DFT results

Formula	Symmetry	Case	Theory	Remark	Result
MnAgAl₂(110) surface	P4/mmm	slab thickness = 3.9 Å	DFT (r2SCAN)	-	average nearest-neighbor distance 2.695 Å; separation of the film's two opposite outermost atomic planes 2.292 Å; minimum nearest-neighbour distance 2.677 Å
Mo₃CoNi₂Si₃	Imm2	-	DFT (r2SCAN)	-	average volume per atom 14.3 Å³/atom
Ta₄V₄FeCo₃	P422	-	HSE12	doubtful: the cell isn't fully relaxed	computed E_gap 0.00 eV
GeSb₂Se₄	R3m	-	r²SCAN+rVV10	-	average volume per atom 25.9 Å³/atom
Cs₂NaTiCl₆	Fm-3m	-	PET-OMat-S (machine-learned potential)	-	ΔE_f -2.02 eV/atom
Li₉MgCo₂O₃	P-3m1	-	DFT (r2SCAN)	-	ρ 2.274 g/cm3; average nearest-neighbor distance 2.107 Å; unit-cell edge length a 5.648 Å; lattice constant c 6.678 Å; mean nearest-neighbour (NN) distance of magnesium for a coordination number of 12 2.843 Å; mean nearest-neighbour (NN) distance of cobalt for a coordination number of 12 2.777 Å
In₃P₂Sb(110) surface	Cmc2₁	slab thickness = 12.7 Å	PET-OMAD-S (machine-learned potential)	-	γ_surf 0.48 J/m^2
tantalum hemicarbide(11-20) surface	P-31m	slab thickness = 10.7 Å	PET-MAD-S 1.6 (machine-learned potential)	-	γ_surf 3.80 J/m^2
yttrium zirconate	C2/m	F replacing O (4-fold site), sublattice concentration 1/21	DFT (LDA)	-	total magnetization of the cell 0.988 μB; maximum local spin moment 0.505 μB
SrMgCu2	P63/mmc	neutral Cu interstitial, 32-atom cell	SG4	-	density of states within about 0.4 eV of the Fermi energy 0.472 states/eV per atom
V₄Mo₅(100) surface	I4/mmm	slab thickness = 9.1 Å	SCAN+rVV10	doubtful: it includes the strain energy of another functional's geometry	γ_surf 3.80 J/m^2
RhCo₃Ni₂	P3m1	-	SevenNet-l3i5 (machine-learned potential)	-	Hill shear modulus 75.02 GPa; E_VRH 201.8 GPa; C11 350.2 GPa; C12 205.7 GPa; C13 125.8 GPa; C33 345.2 GPa
Cs₃SO₄F	P-43m	Cl replacing F, sublattice concentration 1/4	DFT (r2SCAN)	-	substitution energy E_sub 1.98 eV
CaV₂O₄	I4₁/amd	Co replacing vanadium, sublattice concentration 1/8	DFT (r2SCAN)	-	total magnetization of the cell 1.934 μB; maximum local spin moment 2.617 μB
PtPdSi	Pm	Ga replacing Pt (site 1 of 3), sublattice concentration 1/12	r²SCAN+SOC	doubtful: it includes the strain energy of another functional's geometry	substitution energy E_sub 2.04 eV
Ti₂Nb₃Ru₅	-	(100) surface slab, roughly 13 Å in thickness, a {211} face of the cubic parent, outermost ruthenium substituted with aluminum	HISS	-	WF 4.36 eV
anatase titania	-	Au replacing Ti, sublattice concentration 1/10	DFT (r2SCAN)	-	substitution energy E_sub 11.87 eV
SrMg₁₁Pt	C2/m	Ca replacing Sr, sublattice concentration 1/4	DFT (PBEsol)	-	substitution energy E_sub 0.13 eV
Co₃Ni₅Cu₂	P3m1	Pt replacing Ni (site 2 of 5), with 20% platinum	DFT (PBEsol)	-	density of states within about 0.4 eV of the Fermi energy 1.061 states/eV per atom; spin polarization near the Fermi level -64.35 %; total magnetization of the cell 8.082 μB; maximum local spin moment 1.833 μB
TaPd	P4/nmm	Bi replacing Pd, sublattice concentration 1/16	MACE-MPA-0 (machine-learned potential)	-	substitution energy E_sub 1.99 eV
D019 MoIr₃	-	-	MS0	-	density of states within about 0.4 eV of the Fermi energy 0.586 states/eV per atom
Pb5Sn3Te8	Cmmm	Ge substituting for Pb (site 3 of 3), 1 in 10	DFT (r2SCAN)	doubtful: the cells may differ in a second way, such as a distortion that only some of them made, so their differences needn't come from the stated change	unit-cell edge length a 12.89 Å; b lattice parameter 12.99 Å; lattice constant c 6.445 Å; mean dopant-site bond length (CN = 6) 3.129 Å; atomic volume change ΔΩ/Ω_0 -0.716 %
Y6P5As	C2/m	neutral P vacancy (site 1 of 3), 36-atom cell	DFT (LDA)	-	density of states within about 0.4 eV of the Fermi energy 0.215 states/eV per atom
NiHfAs2	Pnma	(001) surface, 13.0 Å film	DFT (LDA)	-	WF 5.03 eV